Within DFT (PBEsol), Al2MnV (F-43m, No. 216) (remark: without LO-TO splitting) is found to have an ω_max(Γ) of 424 cm-1. PdPt2Ta (Pmmn, No. 59) was studied in OFR2 (remark: doubtful: it includes the strain energy of another functional's geometry), where its formation energy per atom equals -0.70 eV/atom. The (100) surface of W2RuNi (I4/mmm) (7.6 Å film) was studied in MS1, where its E_vac − EF equals 4.59 eV. Within r2SCAN meta-GGA, a Ca dopant on a Sr site in Ga2PtMgSr (C2, No. 5) (1 in 5) is found to have a DOS within ~0.4 eV of EF of 0.468 states/eV per atom. A film with its surfaces parallel to the (100) planes of FeMnYGe2 (about 8 Å thick, with Cr for the outermost Mn) was studied in HSE06 hybrid DFT, where its theoretical band-gap energy equals 0.00 eV. Within HSE06 hybrid DFT, MgPb5TeSe3S2 (I4mm, No. 107) is found to have a volume per atom of 28.3 Å^3/atom. Sc2Te3 (R-3c, No. 167) was studied in PET-OMat-S (machine-learned potential), where its formation energy per atom equals -1.20 eV/atom. Within DFT (PBEsol), CaY2HfP4 (P2/m) is found to have a volume per atom of 20.9 Å^3/atom. Within vdW-DF-cx, Bi substituting for Te (site 1 of 2) in MgCu2SiSTe3 (Cm) (1 in 12) (remark: doubtful: it includes the strain energy of another functional's geometry) is found to have a substitutional energy of 1.45 eV. Within DFT (PBEsol), the (0 1 0) surface of SnMgSr (Pnma, No. 62) (7.3 Å film) is found to have a specific surface energy of 0.84 J/m². A Pb dopant on an In site (next to 4 P) in Ga2In2P3As (Cm, No. 8) (1 in 8) was studied in HSE06 hybrid DFT (remark: doubtful: a missing or small moment may come from starting with too little spin, or none), where its net magnetic moment of the simulation cell (spin only) equals 0.000 μB and its highest spin moment of any atom equals 0.000 μB. Within DFT (PBEsol), the (1 1 0) surface of In2Ir (Fm-3m, No. 225) (11.2 Å film) is found to have a theoretical band-gap energy of 0.00 eV.